{"formula": "(101)-oriented alpha-cristobalite SiO2 with 4.9 Q3 Si-OH surface sites per nm²", "case": "band of the Si-O stretch of OH bonded to Si (mixed with the motion of the slab's own bonds; one mode per cell) at the reacting site before the step O-HfBr3* + H2S → O-HfBr2(SH)* + HBr (earlier: HfBr4 binds at O-H and loses Br as HBr), cell area 1.6 nm²", "xc": "r2SCAN+rVV10", "remark": "not checked against measurements", "IR intensity per cell with the field normal to the surface [km/mol]": 15}
{"formula": "a 2-atom Ti cluster on bare rutile TiO2(110)", "case": "lowest form found, unreacted with the surface", "xc": "HSE06+D3(BJ)//r2SCAN+rVV10", "remark": "the same calculation in r2SCAN+rVV10 missed its lab check; rests on an intact structure that is metastable against reacting with the surface; the program warned about an electronic state; depends on the slab's thickness", "E_bind per atom, free-atom reference (positive = stable) [eV]": 4.61}
{"formula": "MoSi2", "sg": "I4/mmm", "case": "0.2 at.% excess Mo", "xc": "PBEsol + transition-state theory with r2SCAN vibrations", "remark": "the same calculation in r2SCAN missed its lab check on diffusion in compounds; may not be converged with the cell's size; a lower path may exist", "Ea(Df.u., ⊥ c, 300 °C) for net transport of whole formula units, non-tracer [eV]": 1.56, "log10[Df.u. (cm² s⁻¹)] for net mass transport, not tracer diffusion, at 100 °C, ⊥ c": -24.2, "log10[Df.u. (cm² s⁻¹)] for net mass transport, not tracer diffusion, at 300 °C, ⊥ c": -16.8, "log10[Df.u. (cm² s⁻¹)] for net mass transport, not tracer diffusion, at 400 °C, ⊥ c": -14.7}
{"formula": "isolated TiO2(101) slab of 6 cation layers cleaved from bulk anatase (I41/amd)", "case": "2×1 cell with bare faces: 1 Hf substituted for Ti, 39 Å² cell, dopant layer = outermost cation layer", "xc": "r2SCAN on r2SCAN+rVV10 geometries", "remark": "not checked against measurements", "solution energy (taking up monoclinic HfO2 and giving off rutile TiO2) [eV per Hf]": 0.455, "ΔE_vac(doped) − ΔE_vac(undoped) with ΔE_vac taken as dopant-side face minus far face [eV]": 0.16}
{"formula": "m-hafnium oxide", "case": "Ta incorporated on the Hf sublattice adjacent to Mg incorporated on the Hf sublattice, charge -1, atom: Mg with 7 O at 2.04 to 2.47 Å, part of the defect", "xc": "HSE06 ΔSCF on r2SCAN geometries", "remark": "such values missed their lab check, which had only other elements; the frozen core may make Mg's shifts 10 to 20% too large", "Mg 2p binding energy minus that of magnesium substituting for hafnium in charge state -2 [eV]": 0.35}
{"formula": "Si dangling bond (backed by three Si) with added CH3 near the interface of SiO2 on Si0.75Ge0.25(001) strained to Si", "case": "0.8 Å from interface 2 on the Si0.75Ge0.25 side", "xc": "HSE06 hybrid DFT", "remark": "one site in one model; shallow levels aren't counted; a lower structure may be missing; its depth differs with its charge", "stable charge state across the Si0.75Ge0.25 band gap [e]": 0.00}
{"formula": "C at the coincidence interface of Ru(0001) with two sheets of graphene", "case": "area per solute 0.82 nm², commensurate at 13:16 surface cells, twist angle of 13.9°, in-plane strains of -1% and -1% in the graphene", "xc": "r2SCAN+rVV10", "remark": "not checked against measurements; an idealized interface, with no sites tried inside the graphene", "free-surface segregation energy from an interstitial site in bulk Ru (negative if bound) (solute on the graphene fracture surface) [eV]": 4.84}
{"formula": "reaction Rh(EtCp)(cod)* → Rh(cod)* + (EtCp)* on Rh(211) precovered with 1.1 (EtCp) per nm²", "case": "1.78 nm² cell, cod: 1,5-cyclooctadiene", "xc": "harmonic transition-state theory on rev-vdW-DF2", "remark": "this method missed its lab check on clean surfaces' barriers; an adsorbate's ring lies on the surface, and has nearly left its metal; may be too fast, as any rise to the separated fragments isn't counted", "log₁₀ of the forward rate constant kf (s⁻¹) at 200 °C": 11.8, "log₁₀ of the forward rate constant kf (s⁻¹) at 300 °C": 11.9, "log₁₀ of the forward rate constant kf (s⁻¹) at 400 °C": 12.0}
{"formula": "H-terminated Ge(110) (one H per surface Ge atom)", "case": "etch step (*Ge)(*GeH)2Ge• + CCl4(g) → (*Ge)(*GeH)2GeCl + CCl3(g) (the dangling bond taking Cl from CCl4), 1.36 nm² surface cell", "xc": "rev-vdW-DF2//r2SCAN+rVV10", "remark": "r2SCAN+rVV10 missed its lab check on barriers; semilocal DFT tends to lower or remove radicals' barriers", "E(TS) − E(adsorbed reactants) [eV]": 0.00, "transition-state energy relative to the separated reactants [eV]": -0.36, "backward activation energy Ea,b (adsorbed products as reference) [eV]": 0.66, "effective barrier (largest energy rise from an earlier to a later state along the pathway, including desorption) [eV]": 0.27}
{"formula": "amorphous In-Ga-Zn-O (In:Ga:Zn = 3:2:1)", "case": "O atom (bonded to 1 In, 1 Ga and 1 Zn; 3.94 Å from the defect) at an O vacancy holding one H (charge -1; as H on metal; the missing O was bonded to 3 In; nearest metals In at 1.9 Å, In at 2.0 Å, In at 2.4 Å, In at 3.0 Å and Ga at 3.5 Å)", "xc": "LAK on r2SCAN geometries", "remark": "such values missed their lab check; a learned potential made the glass; metals trap two of the electrons, and in HSE06 such forms are almost never as stable as charge +1", "¹⁷O quadrupole coupling constant (C_Q) [MHz]": 4.21}
{"formula": "HfZrO4", "sg": "Pc", "case": "Ga on Hf's site next to a vacancy of O, on the O site with 2 Hf + 1 Zr neighbours at a mean 2.11 Å, net spin 1 μB at charge 0 and 0 μB at charge -1", "xc": "HSE06 + one-dimensional multiphonon theory", "remark": "one charge is never the lowest (negative U); one vibration describes it poorly; the host also self-traps holes; other routes probably dominate; such values missed their lab check badly, and real capture can be far faster", "direct multiphonon-emission cross section for valence-band hole capture at room temperature, q = -1 [cm²]": 3.2e-22, "direct multiphonon-emission cross section for valence-band hole capture at 150 K, q = -1 [cm²]": 3.9e-23, "direct multiphonon-emission cross section for valence-band hole capture at 450 K, q = -1 [cm²]": 2.5e-21, "direct multiphonon hole capture coefficient at room temperature for the defect in charge state -1 [cm³/s]": 2.4e-15, "Ea(σp) near 300 K, q = -1 before capture [eV]": 0.11}
{"formula": "an O vacancy with added NH near the interface of amorphous HfO2 on amorphous In2O3", "case": "1.3 Å into the amorphous In2O3 from interface 1", "xc": "r2SCAN meta-GGA", "remark": "one site in one model; the glass itself may hold the carrier; the passivant doesn't stay bonded at the defect; the defect moves or rebonds away from this site; includes a wider rearrangement of the stack; an unsure charge correction; its depth differs with its charge; the same calculation in HSE06 missed its lab check", "Fermi level above the amorphous In2O3 VBM at which charge states +6 and +5 have equal formation energy [eV]": 0.96}
{"formula": "gaseous Mo(CH3CH2O)Cl3", "xc": "r2SCAN-D4//ωB97X-D3(BJ)", "remark": "the singlet is spin-contaminated, so the true gap may be twice this", "singlet–triplet gap (ES − ET) [kJ mol⁻¹]": 41.0}
{"formula": "β-Si3N4", "sg": "P63/m", "case": "Mg on Si's site next to interstitial O, charge -1, spin 1/2, about Cs symmetry, nucleus: O with 1 N at 1.34 Å and 1 Mg at 2.25 Å, part of the defect and with the most spin", "xc": "r2SCAN on HSE06 geometries", "¹⁷O quadrupole coupling constant [MHz]": 16.1, "Voronoi atomic spin population ρ [electrons]": 0.551}
{"formula": "N_O point defect close to the interface of amorphous HfO2 on amorphous InGa3Zn2O8", "case": "2.3 Å deep in the a-InGa3Zn2O8 layer measured from interface 1, bonded to 2 Ga and 1 In", "xc": "HISS", "remark": "one site in one model; a metastable level in HSE06; the glass itself may hold the carrier; includes a wider rearrangement of the stack; not converged with the cell's size; the same calculation in HSE06 missed its lab check", "Fermi level above the amorphous InGa3Zn2O8 VBM at which charge states +3 and +2 have equal formation energy [eV]": 2.91}
{"formula": "In-Ga-O in the amorphous phase (In:Ga at. ratio 3:1)", "case": "Ga atom (bonded to 4 O; to 5 O without the defect; 2.38 Å from the defect) at an O vacancy holding one H (charge +1; as H on metal; the missing O was bonded to 2 In and 2 Ga; nearest metals Ga at 1.9 Å, In at 2.3 Å, Ga at 2.4 Å, In at 2.5 Å and Ga at 3.4 Å)", "xc": "HSE06 on r2SCAN geometries", "remark": "such values missed their lab check; a learned potential made the glass; the structure isn't a minimum in HSE06; includes a lasting rearrangement of the glass", "⁷¹Ga quadrupolar coupling constant C_Q [MHz]": 17.3}